With LAK on r2SCAN geometries, we obtain for an O atom (bonded to 2 In and 1 Ga at 1.82 to 2.22 Å) (the lower in coupling of 2 such) in amorphous InGaZnO4 of low density (4.75 g/cm³) (defect-free, quenched sample 2) (remark: such values missed their lab check; a learned potential made the glass; the sign means little, as η is near 1) a C_Q(¹⁷O) of -3.25 MHz.